First-principles data

Formula & Symmetry & Theory & Result \\
\hline
Ba₂Pt(OH)₈ & Pbca, orthorhombic & DFT-r2SCAN & electron mass (along c) 1.3 m_e; electron mass (along b) 1.5 m_e; electron mass (along a) 2.1 m_e \\
K2TlYO4 & P2/m & DFT-r2SCAN & electron mass (at 3° from a) 0.31 m_e; electron mass (along b) 0.34 m_e; electron mass (at 3° from the normal to the ab plane) 0.54 m_e \\
LiBiMnCl₆ & P-31c, trigonal & r2SCAN+U+rVV10 & electron mass (in the ab plane) 0.97 m_e \\
SrCaAs₂O₇ & P-1, triclinic & DFT-r2SCAN & electron mass (at 4° from the normal to the ab plane) 0.47 m_e; electron mass (at 18° from a) 0.49 m_e; electron mass (at 16° from [110]) 0.55 m_e \\